[r2SCAN] self-trapped holes (a peroxide at charge +2) in amorphous InGaZnO4 of low density (5.24 g/cm³), on atoms within a few Å of an O site at the top of the valence band, originally bonded to Ga at 1.88 Å, Zn at 1.90 Å, In at 2.06 Å (remark: a learned potential made the glass; not checked against measurements, and a related check on crystals missed; one site in one model; the holes would rather be in the valence band): transition level below conduction band (+2/0) = 1.44 eV, transition level above valence band (+2/0) = -0.19 eV
[harmonic transition-state theory on r2SCAN+rVV10//rev-vdW-DF2] cyclo[CCCH₂CH₂CHCHCH₂CH]_ad + O_ad → cyclo[CCCH₂CH₂CCHCH₂CH]_ad + OH_ad on the (0001) surface of Ru (remark: the same calculation in rev-vdW-DF2 missed its lab check on barriers): log10 of the forward rate constant in s⁻¹ (200 °C, per site at unit coverages) = -1.8, log10 of the forward rate constant in s⁻¹ (300 °C, per site at unit coverages) = 0.8, log10 of the forward rate constant in s⁻¹ (400 °C, per site at unit coverages) = 2.7, log10 of the backward rate constant in s⁻¹ (300 °C, per site at unit coverages) = 5.6
[r2SCAN] amorphous ternary oxide containing gallium and zinc in a mole ratio of 5 to 1, O atom (neighbours Ga at 1.86 Å (which has 3 O), Ga at 1.86 Å (5 O), Ga at 2.00 Å (6 O); 2.69 Å from the defect) at an O vacancy (charge +1; the missing O was bonded to 3 Ga; nearest metals Ga at 1.7 Å, Ga at 1.9 Å, Ga at 2.1 Å, Ga at 2.8 Å and Zn at 3.1 Å) (remark: not checked against measurements; a learned potential made the glass; this form is never the stable one in HSE06): isotropic ¹⁷O hyperfine coupling = -54.2 MHz, principal ¹⁷O hyperfine value (smallest in size) = -47.2 MHz, principal ¹⁷O hyperfine value (middle in size) = -47.4 MHz, principal ¹⁷O hyperfine value (largest in size) = -68.1 MHz
[B2GP-PLYP-D3(BJ)//ωB97X-D3(BJ)] gas-phase electron-impact dissociative ionization GeCl(NH₂)₃ + e⁻ → Cl⁺ + Ge(NH₂)₃ + 2e⁻ (remark: not checked against measurements): thermochemical threshold energy at 0 K = 17.13 eV